## Sn4Cu11Ni (Pmm2, #25)
PBEsol results
DOS within ~0.4 eV of E_F: 0.302 states/eV per atom

## In2CaGe2 (P-3m1, #164), Na substituting for Ca (Na(Ca)), 1 in 6
r2SCAN+SOC results
remark: doubtful: the k-mesh, or the interpolation on it, may be too coarse
DOS within ~0.4 eV of E_F: 0.147 states/eV per atom

## Cu4Au5Mg (P4/mmm, #123), neutral Cu-on-Mg antisite (Cu(Mg)), 40-atom cell, from the pure elements
r2SCAN+SOC results
remark: doubtful: it includes the strain energy of another functional's geometry
formation energy: 1.2 eV

## Cd2SeS (Pmc21, #26)
PBEsol results
direction-averaged hole mass m_h (harmonic mean): 0.250 m₀

## CuYCaSTe2 (Cmcm, #63), Sr substituting for Ca (Sr(Ca)), 1 in 6
PET-OMat-S (machine-learned potential) results
substitution energy: -0.3 eV

## HgI2Cl (P1, #1), Te substituting for I (Te(I)) (site 3 of 4), 1 in 16
r2SCAN+D4 results
net μ_spin per cell: 1 μB
largest local magnetic moment (spin contribution): 0.409 μB

## InGaPSb (P-4m2), Si substituting for Sb (next to 4 Ga), 1 in 8
r2SCAN results
a-axis length: 4.195 angstrom
cell length c: 12.14 angstrom
mean dopant–neighbour distance over the 4 closest atoms: 2.408 angstrom
relative change in mean atomic volume: -1.855 %

## orthorhombic lanthanum titanium trioxide, Sr substituting for La (Sr(La)), 1 in 8
HSE06 results
substitution energy: -0.3 eV

## Al3As2Sb (P63mc, #186), neutral Sb vacancy (V(Sb)), 48-atom cell
r2SCAN results
theoretical HOMO-LUMO gap: 0.000 eV

## Ir4LaGe6 (0 0 1) (I-42m, #121), 4.5 Å film
optB88-vdW results
DOS within ~0.2 eV of E_F: 0.482 states/eV per atom

## baddeleyite-type titanium dioxide (P21/c, #14), Cu substituting for Ti (Cu(Ti)), 1 in 8
PBEsol results
net μ_spin per cell: 1 μB
largest local magnetic moment (spin contribution): 0.394 μB

## Ga5Ti2 (1 0 0) (P4/mbm, #127), 18.1 Å film
HSE06 results
theoretical band gap: 0.0 eV

## Sr2Ir3CuGa4 (P-4m2)
PBEsol results
formation energy per atom: -0.5 eV per atom

## LaPt4Ni (P-31m), neutral La vacancy (next to 6 Ni and 12 Pt), 36-atom cell
r2SCAN results
average outward relaxation of the first-neighbor shell around the defect: -0.024 angstrom
maximum host-atom displacement: 0.141 angstrom

## Mg3PdZn (C2/m), (001) surface, 11.3 Å film
HSEsol results
DOS within ~0.2 eV of E_F: 0.381 states/eV per atom

## Ag3RuCa2O6 (C2/m, #12), Zn substituting for Ag (Zn(Ag)) (3-fold site), 1 in 9
HSE06 results
remark: not the ground state; doubtful: the k-mesh, or the interpolation on it, may be too coarse
theoretical largest energy gap near the Fermi level: 0.877 eV
theoretical HOMO-LUMO gap: 0.071 eV

## CoRhLa6 (R-3, #148)
r2SCAN results
a-axis length: 6.870 angstrom
cell length c: 19.90 angstrom

## Zn4Ca5Sr (1 1 0) (P4/mmm, #123), 10.4 Å film
PBEsol results
work function: 3.0 eV

## CrV6Ge (Pm-3, #200), neutral vanadium vacancy (Vac(V)), 32-atom cell
r2SCAN results
DOS within ~0.4 eV of E_F: 0.977 states/eV per atom

## Ga5IrZr3 (P-62m, #189)
r2SCAN results
volume per atom: 17 A^3/atom

## β-ditantalum nitride, Cd substituting for Ta (Cd(Ta)), 1 in 18
PET-MAD-S 1.6 (machine-learned potential) results
substitution energy: 3.1 eV

## Hf2SeTe3 (P-3m1, #164)
r2SCAN+D3(BJ) results
a-axis length: 7.800 angstrom
cell length c: 6.720 angstrom

## CuPd2Zr (I4/mmm, #139)
PBEsol results
θ_D from elastic constants: 351.4 K

## VOF (P41212), (001) surface, 6.1 Å film
r2SCAN+D3(BJ)-ATM results
electron affinity: 3.8 eV